Calculated properties

PbSnSSe in R3m, (11-20) surface plane, film 4.3 angstroms in thickness
functional: DFT-PBEsol
theoretical direct band gap: 1.458 eV